bixbyite In2O3 (space group Ia-3), Mg on In's site next to Zn on In's site, charge -1, spin 1/2, on the In site with 6 O at a mean 2.18 Å and the In site with 6 O at a mean 2.19 Å, about C1 symmetry, nucleus: In with 6 O at 2.13 to 2.25 Å, 4.8 Å from the atom with the most spin by DD-PBE0 on HSE06 geometries (remark: this charge is never the stable one; the isotropic part lacks core polarization) => A_iso(¹¹⁵In) -22.1 MHz, axial hyperfine parameter b for indium-115 (with A∥ = a + 2b) 1.29 MHz